| crystal | space group | case | method | remark | result | observed |
|---|---|---|---|---|---|---|
| hexagonal Au3Cu3Sn2 | P-6m2 | +2% biaxial strain in the (0001) plane | PBE | doubtful | ΔE vs. the undeformed cell 2.372 meV atom⁻¹ | - |
| AgBr | - | sheet, on the lattice of AgI | PBEsol | - | average nearest-neighbor distance ⟨dNN⟩ 2.725 Å; distance between the outermost atomic planes 3.319 Å; average Br-site bond length (4 nearest neighbors) 2.725 Å | - |
| zincblende CuCl | F-43m | +3% uniaxial strain along [110] | PBE | - | lowest q = 0 optical phonon frequency ν_opt (minus sign if imaginary) 121.1 cm⁻¹ | - |
| wurtzite LiBr | P63mc | -1.5% uniaxial strain along [1-100] | GW (G0W0@PBE) | - | calculated E_gap 7.39 eV | unstrained LiBr (rock salt, Fm-3m): band gap = 7.6 eV (mostly low-temperature values) |